tetragonal ordered Zr0.5Hf0.5C (No. 123), lattice fixed to that of ZrTaC2 by PBEsol => density of states within about 0.2 eV of the Fermi level 0.138 states/eV per atom, shear modulus (Hill average) 205.6 GPa, Young's modulus (Hill average) 504.5 GPa, elastic constant C11 562.5 GPa, elastic constant C12 216.9 GPa, elastic constant C13 133.2 GPa
rock-salt tin antimonide (No. 225) by r2SCAN => density of states within about 0.2 eV of the Fermi level 0.385 states/eV per atom, mean Fermi velocity 14.46 10⁵ m/s, shear modulus (Hill average) 30.56 GPa, Young's modulus (Hill average) 77.86 GPa, elastic constant C11 131.7 GPa, elastic constant C12 20.25 GPa
LaI (P63/mmc) by PBEsol => density of states within about 0.2 eV of the Fermi level 0.552 states/eV per atom, mean Fermi velocity 3.931 10⁵ m/s, shear modulus (Hill average) 35.85 GPa, Young's modulus (Hill average) 87.50 GPa, elastic constant C11 83.15 GPa, elastic constant C12 28.51 GPa
TaTiC2 (P4/mmm) by PBE => density of states within about 0.2 eV of the Fermi level 0.297 states/eV per atom, mean Fermi velocity 6.811 10⁵ m/s
rock-salt hafnium(IV) carbide by PBEsol => density of states within about 0.2 eV of the Fermi level 0.145 states/eV per atom, Drude plasma energy (mean over directions) 3.548 eV, resistivity times mean free path, ρλ (mean over directions) 27.05 10⁻¹⁶ Ω m²
cubic AlPd2Hf (No. 225), lattice fixed to that of HfCu2Al by PBEsol => density of states within about 0.2 eV of the Fermi level 0.554 states/eV per atom, mean Fermi velocity 4.633 10⁵ m/s
B11 AuTi by SCAN => density of states within about 0.2 eV of the Fermi level 0.504 states/eV per atom, mean Fermi velocity 4.155 10⁵ m/s
NbWAlC (P63mc) by WC => density of states within about 0.2 eV of the Fermi level 0.398 states/eV per atom
Ti2CIn MAX phase by r2SCAN => density of states within about 0.2 eV of the Fermi level 0.291 states/eV per atom
PtCu3 (Pm-3m), at 3 GPa by PBE (remark: doubtful) => density of states within about 0.2 eV of the Fermi level 0.444 states/eV per atom, mean Fermi velocity 5.325 10⁵ m/s
hexagonal AuYGe (No. 186), lattice fixed to that of LuAuGe by PBE (remark: doubtful) => density of states within about 0.2 eV of the Fermi level 0.146 states/eV per atom
L12 Ir3Nb by PBE => density of states within about 0.2 eV of the Fermi level 0.401 states/eV per atom, mean Fermi velocity 6.029 10⁵ m/s, shear modulus (Hill average) 203.7 GPa, Young's modulus (Hill average) 503.3 GPa, elastic constant C11 520.9 GPa, elastic constant C12 214.8 GPa
cubic AlCd2Zr (No. 225) by r2SCAN => density of states within about 0.2 eV of the Fermi level 0.805 states/eV per atom, mean Fermi velocity 4.353 10⁵ m/s, Drude plasma energy (mean over directions) 5.407 eV, resistivity times mean free path, ρλ (mean over directions) 9.232 10⁻¹⁶ Ω m²
B2 ZnY by PBEsol => density of states within about 0.2 eV of the Fermi level 1.141 states/eV per atom, mean Fermi velocity 2.918 10⁵ m/s, Drude plasma energy (mean over directions) 4.152 eV, resistivity times mean free path, ρλ (mean over directions) 10.05 10⁻¹⁶ Ω m²
In (I4/mmm), +1.5% shear strain between [001] and [100] by r2SCAN => density of states within about 0.2 eV of the Fermi level 0.429 states/eV per atom, mean Fermi velocity 15.69 10⁵ m/s, energy relative to the unstrained cell 0.106 meV/atom, shear stress 0.092 GPa
YRu2Si2 (I4/mmm) by r2SCAN => density of states within about 0.2 eV of the Fermi level 0.447 states/eV per atom, Drude plasma energy (mean over directions) 4.669 eV, Drude plasma energy (in the basal plane) 4.202 eV, Drude plasma energy (along c) 5.486 eV, resistivity times mean free path, ρλ (mean over directions) 13.51 10⁻¹⁶ Ω m², resistivity times mean free path, ρλ (in the basal plane) 16.36 10⁻¹⁶ Ω m²